{"formula": "CH3CHCHCH2(ads) on Ru(0001)", "xc": "rev-vdW-DF2", "shortest bond from adsorbate C to surface Ru [Å]": 2.15, "longest C-C bond length within the adsorbate [Å]": 1.51}